Computed values

Sc4SbTe3 [I4/mmm] by r²SCAN+rVV10 -> R at λ = 450 nm 31 %, R at λ = 550 nm 26 %, R at λ = 633 nm 26 %, R at λ = 650 nm 26 %
hexagonal HfTiCAs [P-6m2] by r2SCAN -> R at λ = 450 nm 42 %, R at λ = 550 nm 41 %, R at λ = 633 nm 42 %, R at λ = 650 nm 43 %
rhombohedral La6SeCl8 [R-3] by r²SCAN+rVV10 -> R at λ = 450 nm 36 %, R at λ = 550 nm 43 %, R at λ = 633 nm 37 %, R at λ = 650 nm 39 %
Y2NiIr3 [R-3m] by r2SCAN -> R at λ = 450 nm 58 %, R at λ = 550 nm 57 %, R at λ = 633 nm 63 %, R at λ = 650 nm 65 %
LaAu4Sn12 [Im-3] by r2SCAN -> R at λ = 450 nm 69 %, R at λ = 550 nm 68 %, R at λ = 633 nm 69 %, R at λ = 650 nm 68 %
tetragonal TiNi9Ge2 [P4/mmm] by r2SCAN -> R at λ = 450 nm 58 %, R at λ = 550 nm 62 %, R at λ = 633 nm 66 %, R at λ = 650 nm 68 %
Zr3Ni [Pnma] by r2SCAN -> R at λ = 450 nm 54 %, R at λ = 550 nm 57 %, R at λ = 633 nm 58 %, R at λ = 650 nm 58 %
tetragonal Ba2MgAl3Ge4 [P-4m2] by r2SCAN -> R at λ = 450 nm 54 %, R at λ = 550 nm 50 %, R at λ = 633 nm 45 %, R at λ = 650 nm 45 %
Ca4YIn5 [P4/mmm] by r2SCAN -> R at λ = 450 nm 59 %, R at λ = 550 nm 62 %, R at λ = 633 nm 60 %, R at λ = 650 nm 59 %
orthorhombic ScInSn [Cmcm] by r2SCAN -> R at λ = 450 nm 57 %, R at λ = 550 nm 58 %, R at λ = 633 nm 60 %, R at λ = 650 nm 60 %
orthorhombic YPd2Au5 [Pbam] by r2SCAN -> R at λ = 450 nm 49 %, R at λ = 550 nm 53 %, R at λ = 633 nm 57 %, R at λ = 650 nm 58 %
orthorhombic MgPtSn2 [Cmcm] by r2SCAN -> R at λ = 450 nm 62 %, R at λ = 550 nm 60 %, R at λ = 633 nm 61 %, R at λ = 650 nm 61 %
tetragonal La2Pt4BiSb3 [P-4m2] by r2SCAN -> R at λ = 450 nm 47 %, R at λ = 550 nm 52 %, R at λ = 633 nm 51 %, R at λ = 650 nm 51 %
tetragonal MgCoRh2C [P4/mmm] by r2SCAN -> R at λ = 450 nm 53 %, R at λ = 550 nm 55 %, R at λ = 633 nm 62 %, R at λ = 650 nm 63 %
orthorhombic Mg8RhIr2 [Immm] by r2SCAN -> R at λ = 450 nm 51 %, R at λ = 550 nm 59 %, R at λ = 633 nm 61 %, R at λ = 650 nm 61 %
orthorhombic Ca3Y3Si4 [Amm2] by r2SCAN -> R at λ = 450 nm 46 %, R at λ = 550 nm 44 %, R at λ = 633 nm 43 %, R at λ = 650 nm 43 %
tetragonal Ta2VW3 [P4/mmm] by r2SCAN -> R at λ = 450 nm 52 %, R at λ = 550 nm 52 %, R at λ = 633 nm 54 %, R at λ = 650 nm 56 %
Tl5Mg3Br12 [P-62m] by r²SCAN+rVV10 -> R at λ = 450 nm 13 %, R at λ = 550 nm 12 %, R at λ = 633 nm 10 %, R at λ = 650 nm 10 %
tetragonal La2CuAu3Si4 [P-4m2] by r2SCAN -> R at λ = 450 nm 52 %, R at λ = 550 nm 51 %, R at λ = 633 nm 48 %, R at λ = 650 nm 48 %
C14 MgCo2 by r2SCAN -> R at λ = 450 nm 64 %, R at λ = 550 nm 61 %, R at λ = 633 nm 63 %, R at λ = 650 nm 64 %
cubic NbVZn4 [F-43m] by r2SCAN -> R at λ = 450 nm 56 %, R at λ = 550 nm 55 %, R at λ = 633 nm 57 %, R at λ = 650 nm 57 %
tetragonal Sr2MgNi3Sn4 [P-4m2] by r2SCAN -> R at λ = 450 nm 34 %, R at λ = 550 nm 44 %, R at λ = 633 nm 52 %, R at λ = 650 nm 54 %
La2ScZnO [P4/mmm] by r2SCAN -> R at λ = 450 nm 53 %, R at λ = 550 nm 61 %, R at λ = 633 nm 59 %, R at λ = 650 nm 57 %
tetragonal Ir2FeGa [P4/mmm] by r2SCAN -> R at λ = 450 nm 52 %, R at λ = 550 nm 51 %, R at λ = 633 nm 49 %, R at λ = 650 nm 49 %